Computed values

Within HSE, Co substituting for In (CoIn) in bixbyite In2O3 (charge +1, spin 1/2, on the In site with 6 O at a mean 2.18 Å, about S6 symmetry, nucleus: In with 6 O at 2.11 to 2.22 Å, 3.82 Å from the atom with the most spin, mean of 6 alike) (remark: the isotropic part lacks core polarization) is found to have a principal ¹¹⁵In hyperfine coupling constant of smallest magnitude of 33.6 MHz, an intermediate-magnitude principal value of the ¹¹⁵In hyperfine tensor of 33.9 MHz and a principal ¹¹⁵In hyperfine coupling constant of largest magnitude of 35.8 MHz.

A vacancy on the In sublattice (VIn) in zincblende InP (charge 0, spin 1/2, about Cs symmetry, nucleus: In with 3 P at 2.59 to 2.60 Å, with the most spin) was studied in HSE (remark: a lower, rearranged state exists; the state is in doubt; the isotropic part lacks core polarization), where its principal ¹¹⁵In hyperfine coupling constant of smallest magnitude equals 3728 MHz, its intermediate-magnitude principal value of the ¹¹⁵In hyperfine tensor equals 3728 MHz and its principal ¹¹⁵In hyperfine coupling constant of largest magnitude equals 3999 MHz.

Within HSE, the Zn-In pair (ZnSi–InSi) in diamond cubic Si in Fd-3m (charge 0, spin 1/2, about Cs symmetry, nucleus: In with 3 Si at 2.52 to 2.54 Å and 1 Zn at 2.89 Å, part of the defect, 3.94 Å from the atom with the most spin) (remark: the cell is far too small for this state; the isotropic part lacks core polarization) is found to have a principal ¹¹⁵In hyperfine coupling constant of smallest magnitude of -31.5 MHz, an intermediate-magnitude principal value of the ¹¹⁵In hyperfine tensor of -79.8 MHz and a principal ¹¹⁵In hyperfine coupling constant of largest magnitude of -95.2 MHz.

Within HSE, N on O's site in InGaZnO4 in P2/m (Ga and Zn ordered in rows, charge 0, spin 1/2, on the O site with 2 Ga and 2 Zn at a mean 2.03 Å, about Cs symmetry, nucleus: In with 6 O at 2.14 to 2.22 Å, 3.22 Å from the atom with the most spin) (remark: the isotropic part lacks core polarization) is found to have a principal ¹¹⁵In hyperfine coupling constant of smallest magnitude of -25.2 MHz, an intermediate-magnitude principal value of the ¹¹⁵In hyperfine tensor of -25.4 MHz and a principal ¹¹⁵In hyperfine coupling constant of largest magnitude of -26.1 MHz.